Calculations on a V$_\text{O}^{0}$ center (next to 1 Ru) in Ga1 O8 Ru1 Sr4 (space group Cmmm) (calculated in a cell of 28 atoms) with HSE06 (remark: not the ground state) yield a theoretical electronic gap between occupied and empty levels of 1.088 eV, a net spin magnetization integrated over the cell of 6 Bohr magnetons and a largest single-site spin moment (m$_{max}$) of 2.092 Bohr magnetons. With r2SCAN+rVV10, we obtain for Mo substituting for Zr in 1T-ZrTe2 (space group P-3m1) (1 in 9) a DOS near E$_F$ (about ±0.4 eV) of 0.262 states/eV per atom, a spin polarization near E$_F$ of 19.13 %, a net spin magnetization integrated over the cell of 2.663 Bohr magnetons and a largest single-site spin moment (m$_{max}$) of 2.137 Bohr magnetons.